Computed values

Li2TlPO4 (space group I-42m) | DFT (LDA) | mean electronic dielectric constant ε_∞ 3.689 | zero-frequency electronic refractive index (directional average) 1.921 | birefringence Δn (n_e − n_o) -0.019